Computed values

compound	space group	system	theory	remark	log₁₀ K_pair at 100 °C (dilute-limit equilibrium ratio of pair concentration to the product of isolated-solute concentrations, all per host atom)	log₁₀ K_pair at 400 °C (dilute-limit equilibrium ratio of pair concentration to the product of isolated-solute concentrations, all per host atom)
copper (Cu)	Fm-3m	Mo-P pair (Mo on Cu's site and P on Cu's site), 108-site supercell	r²SCAN	not checked against measurements; only an order of magnitude, with no vibrational entropy	7.0	4.4